When HfIr2In in P4/mmm is calculated with rMS-RPBEl, the formation energy is -0.58 eV/atom.

We ran HSE06 on Ga1 N5 Sc4 in Immm (in the unit cell of Sc4InN5) and found that its computed smallest direct gap is 1.911 eV.

When Al1 As2 B1 in R3m (-3% uniaxial deformation along [1-100]) is calculated with CAM-B3LYP, the computed smallest direct gap is 4.428 eV, the energy relative to the unstrained cell is 10.44 meV/atom and the uniaxial stress, positive in tension is -5.438 GPa.

We ran N12 on O1 V2 in P-3m1 and found that its volume is 10.2 Å³/atom.

When C2 Ge1 Nb4 Sb1 in P-6m2 is calculated with PET-OMAD-S (machine-learned potential), the lowest optical phonon at the zone centre (negative if imaginary) is 85.99 cm⁻¹.

When Ga1 La1 Si1 in Pmmm is calculated with HSE12+SOC, the volume is 22.3 Å³/atom.

When FrRbCu2Te2 in C2/m is calculated with PBEsol, the highest zone-centre vibration of the computed cell is 181.3 cm⁻¹.

Experimentally, unstrained BeO (P63mc) has a density of 3 g/cm³ (fiber). When BeO (beryllia) in I4/m (biaxial ε∥ = +4.5%, (001) plane) is calculated with r2SCAN, the lattice constant a is 7.100 Å, the lattice constant c is 2.715 Å, the density is 2.428 g/cm³, the mean distance to the nearest neighbour is 1.639 Å, the shortest distance from O to its first shell of neighbours is 1.639 Å and the longest distance from O to its first shell of neighbours is 1.767 Å.